DFT results

| Formula | Space group | Case | Theory | Result | lab value |
|---|---|---|---|---|---|
| IrSiO4 | P1 | - | DFT (r2SCAN) | ΔHf -1.85 eV per atom | - |
| zirconium(III) nitride | P6₃/mmc | spin polarization neglected | DFT (r2SCAN) | theoretical density 6.19 g/cm3; cohesive energy (E_coh) 7.01 eV per atom; DOS(EF) 0.396 per eV per atom | ZrN (Fm-3m): density = 7.29 g/cm³; ZrN (NaCl type, Fm-3m): cohesive energy = 7.52 eV per atom |
| AlMn₆Si | P4/mmm | - | DFT (r2SCAN) | ΔHf -0.23 eV per atom | - |
| Pd₆Ni₂Te | C2/m | - | DFT-PBEsol | bulk modulus B0 173 GPa | - |
| Pd₂NbYSe₅ | P3 | - | r²SCAN+rVV10 | net spin moment 0.00 Bohr magnetons per atom | - |
| V₁₄AlN₁₅ | R3m | - | DFT (r2SCAN) | net spin moment 0.00 Bohr magnetons per atom | - |
| SnAu₂O₄ | P2₁ | - | r²SCAN+rVV10 | theoretical lowest direct bandgap 0.35 eV | - |
| BiMoS3 | P3 | - | r²SCAN+rVV10 | net spin moment 0.00 Bohr magnetons per atom | - |